{"compound": "4H-SiC", "system": "O_C–Sc_Si center, ground-state structure at each charge state q", "method": "HSE06 hybrid DFT", "remark": "not checked against measurements", "ΔE_f (q = 0) at a hydrostatic volume change ΔV/V_0 = -1.5% [meV]": 213, "ΔE_f (q = 0) at a hydrostatic volume change ΔV/V_0 = +1.5% [meV]": -212, "strain-induced shift in formation energy under +2% in-plane biaxial strain on (001), charge state q = 0 [meV]": -642, "ΔE_form (-1% strain, uniaxial stress ∥ [100], q = 0, most stable orientation) [meV]": 59, "ΔE_form (+1% strain, uniaxial stress ∥ [100], q = 0, most stable orientation) [meV]": -192}
{"compound": "A-type La2O3", "system": "Al_La–Zr_La center, ground-state structure at each charge state q", "method": "HSE06 hybrid DFT", "remark": "not checked against measurements", "change in defect formation energy at -1.5% volumetric strain under hydrostatic deformation, charge state -1, Fermi level at the VBM [meV]": -79, "change in defect formation energy at +1.5% volumetric strain under hydrostatic deformation, charge state -1, Fermi level at the VBM [meV]": 42, "formation enthalpy change of the defect in charge state -1 with -2% equibiaxial strain in the (001) plane, Fermi energy at the valence-band edge [meV]": -530, "formation enthalpy change of the defect in charge state -1 with +2% equibiaxial strain in the (001) plane, Fermi energy at the valence-band edge [meV]": 234, "formation enthalpy change of the defect in charge state -1 with uniaxial loading along [100] to -1% strain, preferred orientation, Fermi energy at the valence-band edge [meV]": -106, "formation enthalpy change of the defect in charge state -1 with uniaxial loading along [100] to +1% strain, preferred orientation, Fermi energy at the valence-band edge [meV]": -53}
{"compound": "monoclinic HfO2", "system": "In_Hf–Li_i center, ground-state structure at each charge state q", "method": "HSE06 hybrid DFT", "remark": "not checked against measurements", "ΔE_f (q = 0) at a hydrostatic volume change ΔV/V_0 = -1.5% [meV]": 99, "ΔE_f (q = 0) at a hydrostatic volume change ΔV/V_0 = +1.5% [meV]": -101, "strain-induced shift in formation energy under -2% in-plane biaxial strain on (001), charge state q = 0 [meV]": 156, "strain-induced shift in formation energy under +2% in-plane biaxial strain on (001), charge state q = 0 [meV]": -158, "strain-induced shift in formation energy for charge state q = 0, uniaxial stress along [100], ε = -1% [meV]": 51, "strain-induced shift in formation energy for charge state q = 0, uniaxial stress along [100], ε = +1% [meV]": -54}
{"compound": "α-Al2O3", "space_group": "R-3c", "system": "C on O's site next to Si on Al's site, in its lowest form at each charge", "method": "HSE06 hybrid DFT", "remark": "not checked against measurements", "change in defect formation energy at -1.5% volumetric strain under hydrostatic deformation, charge state -1, Fermi level at the VBM [meV]": 118, "change in defect formation energy at +1.5% volumetric strain under hydrostatic deformation, charge state -1, Fermi level at the VBM [meV]": -117, "formation enthalpy change of the defect in charge state -1 with -2% equibiaxial strain in the (001) plane, Fermi energy at the valence-band edge [meV]": 220, "formation enthalpy change of the defect in charge state -1 with +2% equibiaxial strain in the (001) plane, Fermi energy at the valence-band edge [meV]": -430, "formation enthalpy change of the defect in charge state -1 with uniaxial loading along [100] to -1% strain, preferred orientation, Fermi energy at the valence-band edge [meV]": 17, "formation enthalpy change of the defect in charge state -1 with uniaxial loading along [100] to +1% strain, preferred orientation, Fermi energy at the valence-band edge [meV]": -92}
{"compound": "zinc-blende InP", "space_group": "F-43m", "system": "N on P's site next to a vacancy of P, in its lowest form at each charge", "method": "HSE06 hybrid DFT", "change in defect formation energy at -1.5% volumetric strain under hydrostatic deformation, charge state +3, Fermi level at the VBM [meV]": 17, "change in defect formation energy at +1.5% volumetric strain under hydrostatic deformation, charge state +3, Fermi level at the VBM [meV]": -24, "change in defect formation energy at -2% biaxial strain in the (001) plane, most favorable orientation, charge state +3, Fermi level at the VBM [meV]": 164, "change in defect formation energy at +2% biaxial strain in the (001) plane, most favorable orientation, charge state +3, Fermi level at the VBM [meV]": 248, "formation enthalpy change of the defect in charge state +3 with uniaxial loading along [110] to -1% strain, preferred orientation, Fermi energy at the valence-band edge [meV]": 146, "formation enthalpy change of the defect in charge state +3 with uniaxial loading along [110] to +1% strain, preferred orientation, Fermi energy at the valence-band edge [meV]": 49}
{"compound": "wurtzite GaN", "system": "Be_Ga–Fe_Ga center, ground-state structure at each charge state q", "method": "HSE06 hybrid DFT", "remark": "not checked against measurements", "ΔE_f (q = 0) at a hydrostatic volume change ΔV/V_0 = -1.5% [meV]": -83, "ΔE_f (q = 0) at a hydrostatic volume change ΔV/V_0 = +1.5% [meV]": 68, "strain-induced shift in formation energy under -2% in-plane biaxial strain on (001), charge state q = 0 [meV]": -154, "strain-induced shift in formation energy under +2% in-plane biaxial strain on (001), charge state q = 0 [meV]": 40, "ΔE_form (-1% strain, uniaxial stress ∥ [100], q = 0, most stable orientation) [meV]": -39, "ΔE_form (+1% strain, uniaxial stress ∥ [100], q = 0, most stable orientation) [meV]": -1}
{"compound": "wurtzite AlN", "system": "Ca_Al–S_N center, ground-state structure at each charge state q", "method": "HSE06 hybrid DFT", "remark": "the pair may not be bound; not checked against measurements", "change in defect formation energy at -1.5% volumetric strain under hydrostatic deformation, charge state +2, Fermi level at the VBM [meV]": 485, "change in defect formation energy at +1.5% volumetric strain under hydrostatic deformation, charge state +2, Fermi level at the VBM [meV]": -474, "formation enthalpy change of the defect in charge state +2 with -2% equibiaxial strain in the (001) plane, Fermi energy at the valence-band edge [meV]": 706, "formation enthalpy change of the defect in charge state +2 with +2% equibiaxial strain in the (001) plane, Fermi energy at the valence-band edge [meV]": -708, "formation enthalpy change of the defect in charge state +2 with uniaxial loading along [100] to -1% strain, preferred orientation, Fermi energy at the valence-band edge [meV]": 109, "formation enthalpy change of the defect in charge state +2 with uniaxial loading along [100] to +1% strain, preferred orientation, Fermi energy at the valence-band edge [meV]": -127}
{"compound": "ordered Hf0.5Zr0.5O2", "space_group": "Pc", "system": "La_Zr–W_Hf center, ordered alloy, ground-state structure in each charge state", "method": "HSE06 hybrid DFT", "remark": "the supercell may bias an open shell's anisotropy; not checked against measurements", "ΔE_f (q = 0) at a hydrostatic volume change ΔV/V_0 = -1.5% [meV]": 189, "ΔE_f (q = 0) at a hydrostatic volume change ΔV/V_0 = +1.5% [meV]": -189, "strain-induced shift in formation energy under -2% in-plane biaxial strain on (001), charge state q = 0 [meV]": 324, "strain-induced shift in formation energy under +2% in-plane biaxial strain on (001), charge state q = 0 [meV]": -350, "strain-induced shift in formation energy for charge state q = 0, uniaxial stress along [100], ε = -1% [meV]": 40, "strain-induced shift in formation energy for charge state q = 0, uniaxial stress along [100], ε = +1% [meV]": -43}